{"compound": "MoO3-II", "space_group": "P21/m", "system": "+1.5% uniaxial strain along [001]", "method": "rVV10", "lowest optical phonon at the zone centre (negative if imaginary) [cm⁻¹]": 89.18}
{"compound": "ZrCo2As2", "space_group": "I4/mmm", "method": "r2SCAN meta-GGA", "lowest optical phonon at the zone centre (negative if imaginary) [cm⁻¹]": 114.2}
{"compound": "rhombohedral CsYTe2", "space_group": "R3m", "method": "PET-OMat-S (machine-learned potential)", "lowest optical phonon at the zone centre (negative if imaginary) [cm⁻¹]": 48.36}
{"compound": "bismuthinite (Bi2S3)", "space_group": "Pnma", "method": "rVV10", "lowest optical phonon at the zone centre (negative if imaginary) [cm⁻¹]": 16.64}
{"compound": "orthorhombic ordered In0.5Ga0.5As0.25Sb0.75", "space_group": "Pmm2", "method": "PET-OMAD-S (machine-learned potential)", "lowest optical phonon at the zone centre (negative if imaginary) [cm⁻¹]": 38.68}
{"compound": "SnMoS3Te", "space_group": "P3m1", "method": "rVV10", "lowest optical phonon at the zone centre (negative if imaginary) [cm⁻¹]": -30.82}
{"compound": "tetragonal Al2SnSe", "space_group": "I-42d", "method": "DFT-LDA", "lowest optical phonon at the zone centre (negative if imaginary) [cm⁻¹]": 66.31}
{"compound": "rhombohedral ordered AlP0.6Sb0.4", "space_group": "R3m", "system": "on the lattice of Ga5P3Sb2", "method": "DFT (PBEsol)", "lowest optical phonon at the zone centre (negative if imaginary) [cm⁻¹]": 37.10}